## underdense amorphous InGaZnO₄ of density 5.24 g/cm³, In atom (bonded to 6 O; to 5 O without the defect; 2.72 Å from the defect) at interstitial H (charge +1; as a hydroxyl; nearest metals Zn at 2.4 Å, Zn at 2.5 Å, In at 2.7 Å, Ga at 3.5 Å and In at 3.6 Å)
r2SCAN results
remark: not checked against measurements; a learned potential made the glass; without the cell's charged background, about 0.2 eV higher per unit of positive charge; with the core hole its sign may differ
initial-state indium 1s core-electron binding energy minus its mean value in the film without defects: -0.02 eV
defect-induced initial-state shift in the In 1s binding energy of the same atom: 0.15 eV